First-principles data

[DFT-r2SCAN] copper [Fm-3m], Ta_Cu-N_i pair, supercell of 108 sites, pair distance 1.90 Å, 4 shared host neighbours, N with 5 neighbouring Cu: change in relaxation volume upon pair formation = 0.8 Å3, largest shift in position of any host atom = 0.19 angstrom, Bader charge on Ta = 1.40 e, closest Ta-Cu contact = 2.57 angstrom, displacement of Ta from the ideal lattice site = 0.10 angstrom, Bader charge on N = -1.32 e